DFT results

ωB97M-V//r2SCAN+rVV10 predicts that the reaction Ru(tmm)(CO)3 → Ru(tmm)(CO)2* + CO (Ru(tmm)(CO)3 = tricarbonyl(trimethylenemethane)ruthenium) at a full inhibitor layer of dichlorodimethylsilane (bound by SiMe2Cl2 + H* → SiC2H6Cl* + HCl; 2.6 per nm²), less one molecule per cell, on amorphous Si3N4 with 4.3 NH2 and 4.3 NH per 100 Å² of surface (1.16 nm² surface unit cell) (remark: not checked against measurements; an unconfirmed saddle; its edge-sharing tetrahedra may be unusually reactive; one patch of a glass that a learned potential made; the slab has a lower form) has an energy of the transition state with respect to the separated reactants of 1.08 eV, a ΔE‡ (from the adsorbed state) of 1.73 eV and a TS energy on the inhibited surface relative to that on the uninhibited surface, each at its best site of 0.23 eV.